First-principles data

formula	space group	system	functional	remark	formation enthalpy [eV atom⁻¹]
PbRu2HfO6	No. 123	-	PBEsol	-	-1.2
MgFeO2	No. 47	-	PBE	-	-1.8
SnMoSe2Te2	-	two-dimensional (2D) nanosheet	PET-OMat-S (machine-learned potential)	-	-0.2
Ti5C2N3	No. 139	-	PBE	-	-1.4
W3Ag	No. 221	-	PET-OMAD-S (machine-learned potential)	-	0.6
InGaPSb	No. 160	-	TPSS	doubtful: it includes the strain energy of another functional's geometry	-0.2
Ga4SeS3	No. 6	-	r2SCAN	doubtful: it includes the strain energy of another functional's geometry	-0.7
pyrochlore Bi2Os2O7	-	-	PBEsol	-	-1.1
Ta5NbN3	No. 8	-	r2SCAN	-	-1.0
Cu6InSn	P4/mmm	-	BLYP	-	0.1
Mo2SeTe3	P3m1	-	PET-OMat-S (machine-learned potential)	doubtful: it includes the strain energy of another functional's geometry	-0.3
SnSi2O6	C2	-	LDA	doubtful: it includes the strain energy of another functional's geometry	-2.6